Simulation summary

[PBEsol] NbTaC2(11-20) surface (space group P-6m2), 7.4 Å thick: WF = 4.18 eV